[r²SCAN+rVV10] monoclinic CsCeSnSe₃ (space group P2₁/m, no. 11): μ0M = 0.054 T
[DFT-r2SCAN] monoclinic Cr₂VTe₄ (space group Cm, no. 8): μ0M = 0.60 T, degree of spin polarisation at the Fermi energy = 97 %
[DFT-r2SCAN] tetragonal Sc₂FeRh₉ (space group P4/mmm, no. 123): μ0M = 0.29 T, degree of spin polarisation at the Fermi energy = -19 %
[DFT-r2SCAN] cubic LuNi₄Au (space group F4̄3m, no. 216): μ0M = 0.19 T, degree of spin polarisation at the Fermi energy = -66 %
[DFT-r2SCAN] cubic Na₂Sr₆Rh (space group Fm3̄m, no. 225): μ0M = 0.010 T, degree of spin polarisation at the Fermi energy = 11 %
[DFT-r2SCAN] orthorhombic Sc₃CoIr₂ (space group Cmmm, no. 65): μ0M = 0.036 T, degree of spin polarisation at the Fermi energy = 24 %
[r²SCAN+rVV10] monoclinic Sc₂HCl₃ (space group C2/m, no. 12): μ0M = 0.097 T, degree of spin polarisation at the Fermi energy = 99 %
[DFT-r2SCAN] tetragonal Co₃Ni₁₂Ga (space group P4/mmm, no. 123): μ0M = 0.93 T, degree of spin polarisation at the Fermi energy = -65 %